Simulation summary

With r2SCAN meta-GGA, we obtain for strontium niobium nitride (SrNbN2) (P4/nmm, no. 129) an average volume per atom of 15.8 Å^3/atom.